Simulation summary

Q: What does HISS give for a doubly H-occupied O vacancy in amorphous InGaZnO4 (remark: a learned potential made the glass; not checked against measurements; a larger cell would probably lower r2SCAN's barrier at some sites)?
A: The standard deviation over sites of the lowest single-hop barrier (charge 0, from two H on metals to H2) is 0.19 eV.

Q: What does DD-r2SCAN give for interstitial Nb in diamond cubic Si (Fd-3m) (net spin 3 μB at charge +2 and 2 μB at charge +1) (remark: such values missed their lab check)?
A: The relaxation energy (charge +2, from the geometry of charge +1) is 0.07 eV, the Huang Rhys factor (charge +2, from the geometry of charge +1) is 2.6, the effective phonon energy (charge +2, along the +2/+1 configuration coordinate) is 28 meV, the relaxation energy (charge +1, from the geometry of charge +2) is 0.07 eV, the Huang Rhys factor (charge +1, from the geometry of charge +2) is 2.5 and the effective phonon energy (charge +1, along the +2/+1 configuration coordinate) is 30 meV.

Task: estimate the B2GP-PLYP-D3(BJ)//ωB97X-D3(BJ) result for the gas-phase dissociative electron attachment e⁻ + SO2H2 → S(O)H2 + O⁻ (remark: not checked against measurements).
Answer: thermochemical threshold energy at 0 K 2.92 eV

Q: What does ωB97M-V//PBE0-D3(BJ) give for the gas-phase reaction cyclo[C(CH(CH3)2)CH2CH2CH(CH3)CH2CH] → cyclo[C(CHCH3)CH2CH2CH(CH3)CH2CH] + CH3?
A: The reaction enthalpy at 298 K is 312.7 kJ/mol.

Q: What does r2SCAN+rVV10 give for the reaction Ru(chd)(CO)3 → Ru(chd)(CO)2* + CO (neutral ligand's displacement; chd = 1,3-cyclohexadiene) on hydroxylated monoclinic HfO2(-111) with 2.3 terminal and 2.3 bridging OH/nm² (slab model with a 1.31 nm² lateral cell)?
A: The zero-point correction to the activation barrier (from the adsorbed state) is -0.05 eV, the zero-point correction to the transition-state energy (relative to the separated reactants) is -0.04 eV, the zero-point correction to the adsorption energy before reaction is 0.01 eV and the zero-point correction to the reaction energy (from the separated reactants to the separated products) is -0.09 eV.

Q: What does rev-vdW-DF2 with spin-orbit coupling give for an antiparallel bilayer of HfSe2 in AbC AcB stacking (at -4% biaxial strain, sites lettered from the bottom, anions in capitals) (remark: not checked against measurements; rough, as the gap is nearly or fully closed)?
A: The valence band maximum relative to the vacuum above (at Γ) is -4.966 eV, the share of the valence band maximum on layer 1 from the bottom is 49 %, the share of the valence band maximum on layer 2 from the bottom is 51 %, the conduction band minimum relative to the vacuum above (at M) is -5.292 eV, the share of the conduction band minimum on layer 1 from the bottom is 22 % and the share of the conduction band minimum on layer 2 from the bottom is 78 %.

Q: What does PBE0-D3(BJ)//ωB97X-D3(BJ) give for the gas-phase reaction MoOF4 + HOSiH2OSiH2OH → MoO(OSiH2OSiH2OH)F3 + HF (second reactant: a molecular model of a pair of neighbouring silanols; surface modeled: silica) (remark: not checked against measurements; the new group bends back onto the metal, which a surface may not allow)?
A: The reaction enthalpy at 298 K is -40.5 kJ/mol.

Task: estimate the ωB97M-V//ωB97X-D3(BJ) result for the gas-phase ion-pair formation e⁻ + GaF3(NHMe2) → GaF2(NHMe2)⁺ + F⁻ + e⁻ (remark: not checked against measurements).
Answer: thermochemical threshold energy at 0 K 9.13 eV

Q: What does LAK on r2SCAN geometries give for an O atom (bonded to 3 In and 1 Ga; to 2 In and 1 Ga without the defect; 3.21 Å from the defect) at an O vacancy holding one H (charge -1; as H on metal; the missing O was bonded to 2 In and 1 Ga; nearest metals In at 2.0 Å, In at 2.0 Å, In at 3.4 Å, In at 3.4 Å and In at 3.5 Å) in amorphous In-Ga mixed oxide with a molar In-to-Ga ratio of 3:1 (remark: such values missed their lab check; a learned potential made the glass; metals trap two of the electrons, and in HSE06 such forms are almost never as stable as charge +1)?
A: The quadrupole coupling C_Q of ¹⁷O is -2.48 MHz.

Q: What does B3LYP-D4/C-PCM give for the first transition state in the aqueous cleavage of the Si-O bond of SiF3-OSO2OH (a cluster model of SiO2 in sulfuric acid) by acid hydrolysis with H3O⁺ (3 further explicit waters, etchant at 1 mol/L, associative path; at this point: Si-O forms)?
A: The Si-O distance (bond to the leaving group) is 1.639 Å, the magnitude of the imaginary frequency is 139 cm-1, the Si-O distance (forming bond) is 2.244 Å and the angle between the forming bond and the bond to the leaving group is 79 degrees.

Q: What does PBEsol on rescaled r2SCAN geometries give for an unsupported (110) film with a thickness of 0.78 nm, made of Mo3Si (trimolybdenum silicide) (No. 223) (9 atomic layers, symmetric Si termination) (remark: not checked against measurements)?
A: The excess energy over the bulk crystal (0 K, surplus atoms referred to diamond Si) is 0.420 eV/atom and the excess energy per nominal surface area (0 K, surplus atoms referred to diamond Si) is 1.81 J/m².

Task: estimate the PBEsol ΔSCF on r2SCAN+rVV10 geometries result for a C atom (in C4H11OSi; bonded to 2 H, O and C) of reacted SiMe3(OEt) (split into C4H11OSi (on Ru) and CH3 (on Ru)) on clean Ru(0001) (adsorption density 0.99 nm⁻²) (remark: its lab check passed, but had no case like this; other products may be lower).
Answer: core-level C 1s binding energy (from the Fermi level, calibrated to one measured line) 285.64 eV